DFT results

CHGNet 0.3.0 (machine-learned potential) run on SnSiO4 in Cmmm, on the lattice of SnGeO4 finished: lowest zone-centre optic mode frequency (negative when imaginary) = 120.1 1/cm
GFN1-xTB (tight binding) run on WS2, sheet, -0.8% biaxial strain in its plane finished: lowest zone-centre optic mode frequency (negative when imaginary) = 311.0 1/cm
PET-MAD-S 1.6 (machine-learned potential) run on WMoO6 in P4mm, at 6 GPa finished: lowest zone-centre optic mode frequency (negative when imaginary) = -167.5 1/cm
GGA-PBE run on InSc2AlN4 in P3m1 finished: lowest zone-centre optic mode frequency (negative when imaginary) = 84.33 1/cm
MACE-MPA-0 (machine-learned potential) run on Hf2MnNi in P4/mmm finished: lowest zone-centre optic mode frequency (negative when imaginary) = 72.22 1/cm
GGA-PBEsol run on NiAgSrAs₂ in I-4m2, (001)-plane biaxial strain: -1% finished: lowest zone-centre optic mode frequency (negative when imaginary) = 43.42 1/cm
GGA-PBEsol run on ordered PbS₀.₅Se₀.₅ in R-3m, (0001)-plane biaxial strain: +4.5% finished: lowest zone-centre optic mode frequency (negative when imaginary) = -36.50 1/cm
MACE-MPA-0 (machine-learned potential) run on InYN₂ in P4/mmm finished: lowest zone-centre optic mode frequency (negative when imaginary) = 105.8 1/cm
GGA-PBE run on GeS, atomically thin sheet, isotropic in-plane strain of +2% finished: lowest zone-centre optic mode frequency (negative when imaginary) = 89.65 1/cm
r2SCAN meta-GGA run on SnSi7 in Pm, +1.5% biaxial strain in the (100) plane finished: lowest zone-centre optic mode frequency (negative when imaginary) = 63.16 1/cm
GGA-PBE run on LiSbSe₂, atomically thin sheet finished: lowest zone-centre optic mode frequency (negative when imaginary) = -63.68 1/cm
PET-OMat-S (machine-learned potential) run on rocksalt TaC in Fm-3m, (001)-plane biaxial strain: -2% finished: lowest zone-centre optic mode frequency (negative when imaginary) = 479.5 1/cm